According to DFT-r2SCAN, the Sigma 3 (112)[1-10] symmetric tilt GB in fcc iridium (uniaxial strain normal to the GB at 0 K (transverse lattice clamped), 32-site bicrystal supercell, 2.7 Å minimum lateral extent, 13 Å between boundaries) (remark: not checked against measurements) has a Δσ_ITS relative to the perfect crystal pulled along the same direction in its primitive cell of -28.0 %.